Computed values

Calculations on Si on Ga's site at the Ga core of the 30° Shockley partial in GaSb (F-43m) (Burgers vector 1/6⟨112⟩, line along ⟨110⟩, glide plane (111), core structure: glide set, with its core atoms paired along the line, one defect per 17.3 Å of line) with r2SCAN meta-GGA yield a nearest-neighbor distance of Si at the dislocation core, charge state +1 of 2.53 Å, a Löwdin charge on Si at the dislocation core in charge state +1 of 0.01 e, a distance of the lowest-energy site from the dislocation core centre, charge state +1 of 0.6 Å and a percentage excess in Voronoi volume, in the pristine core, at its preferred site in charge state +1 of -4.7 %.

Calculations on silicon replacing niobium at the 71-degree mixed (1/2)⟨111⟩ dislocation in niobium (Im-3m) (slip vector 1/2⟨111⟩ on (110), line sense along ⟨111⟩, one defect per 8.5 Å of dislocation length) with DFT (PBEsol) yield a d_NN(Si) in the bulk of 2.80 Å and a Lowdin charge of Si, bulk of -0.37 e.